With PBEsol, we obtain for HfO$_{2}$:(Y,Ta) in the polar Pca2₁ phase, on 6.25% and 6.25% of cation sites respectively (Hf$_{28}$Y$_{2}$Ta$_{2}$O$_{64}$ SQS (one configuration), (001) film strained biaxially by +2%, collective polarization reversal, anions crossing the cation planes, Pbcm-mediated) (remark: the same calculation in r2SCAN+rVV10 missed its lab check; real films switch at far lower fields) a homogeneous-switching coercive field from the path's steepest slope, forward of 17.0 MV/cm and an intrinsic coercive field from the maximum slope of the switching path, backward of 17.3 MV/cm.
With HISS + one-dimensional multiphonon theory with HSE06 coupling, we obtain for N on O's site in HfO2 in Pca21 (on the O site with 3 Hf neighbours at a mean 2.10 Å, net spin 1 μB at charge +2 and 0 μB at charge +1, in a metastable form at charge +1) (remark: such values missed their lab check badly, and real capture can be far faster) a σ$_{p}$ (direct multiphonon, 300 K, q = +1) of 3.1e-21 cm².
Calculations on antipolar orthorhombic (Pbca) HfO2 with La on 6.25% of the cation sites and Ta on 6.25% of the cation sites (clamped to the polar phase's (001) plane at +2% biaxial strain, in its own lowest orientation, one quasi-random Hf28La2Ta2O64 cell) with HSE06 on r²SCAN+rVV10 geometries (remark: not checked against measurements) yield a HOMO offset relative to the polar Pca2_1 film, with levels aligned at the anions of 0.07 eV and a CBO with respect to the polar Pca21 film, aligned at the anions of -0.18 eV.
With LDA, we obtain for 6-layer WSe$_{2}$ in AbA BcB CaC BcB CaC BcB stacking (registry given bottom first, anions in caps) (remark: not checked against measurements) an out-of-plane distance between the interfacial atomic planes of layers 1 and 2 from the bottom of 3.076 Å, an out-of-plane distance between the interfacial atomic planes of layers 2 and 3 from the bottom of 3.086 Å, an out-of-plane distance between the interfacial atomic planes of layers 3 and 4 from the bottom of 3.089 Å, an out-of-plane distance between the interfacial atomic planes of layers 4 and 5 from the bottom of 3.087 Å and an out-of-plane distance between the interfacial atomic planes of layers 5 and 6 from the bottom of 3.077 Å.
With ωB97M-V/SMD//B3LYP-D4, we obtain for the aqueous cleavage of the Si-O bond of Si(CH3)2-O in the ring Si(CH3)2O(SiH2O)3 (a cluster model of a low-k organosilicate) by water (direct reaction in pure water with 3 more waters included explicitly, no intermediate adduct) (remark: this method missed its lab check) a gas-phase electronic contribution to the activation free energy at 25 °C of 111.9 kJ mol⁻¹, an implicit-solvent correction to the activation free energy at 25 °C of -34.7 kJ mol⁻¹, a ΔZPE term of the free-energy barrier ΔG‡ at 25 °C of 0.5 kJ mol⁻¹, a thermal enthalpy contribution to ΔG‡ at 25 °C of -5.1 kJ mol⁻¹ and an entropic component of the activation free energy (−TΔS, 25 °C) of 58.2 kJ mol⁻¹.
Calculations on an ordered monolayer of the alkyne C8H6 (R-C≡CH → RCC* + ½ H2, R = phenyl) on bare RuAl(110) (3.99 molecules per nm², 2 per cell) with optB88-vdW on rev-vdW-DF2 geometries (remark: not checked against measurements; r2SCAN+rVV10's magnetism here may be an artefact; noisy by about 0.05 eV) yield a WF of the uncoated surface of 4.92 eV.
Calculations on the reaction 1/2 H2(g) → H(surface) on Ge(111) with a full top-site H termination (one H per top Ge atom) after adsorbing 9.6 H per nm² (1.25 nm² supercell) with rev-vdW-DF2//r²SCAN+rVV10 (remark: r2SCAN+rVV10 missed its lab check on metals; a rebuilt layer, which a real surface needn't reach) yield a mean reaction energy between zero coverage and this coverage of 0.23 eV and a mean ΔE$_{rxn}$ from 6.4 nm⁻² up to this coverage of 0.22 eV.
Calculations on AlI$_{3}$* → AlI$_{2}$* + I* on Al/Rh-terminated RhAl(110) with optB88-vdW//rev-vdW-DF2 (remark: the same calculation in rev-vdW-DF2 missed its lab check; it probably has a faster way to split; no saddle, as the path falls straight to the products; the top lies below the separated reactants or products) yield an energy of the highest point on the proposed path relative to the adsorbed reactant of -0.05 eV.